crystal  space group  functional  result
cobalt nickel germanide Co₂Ni₄Ge₃  Pnma, no. 62  DFT (r2SCAN)  volume 11.6 Å^3/atom
rhodium vanadium oxide Rh₂VO₆  P4₂/mnm, no. 136  hybrid DFT (HSE06)  theoretical VBM–CBM gap 0.00 eV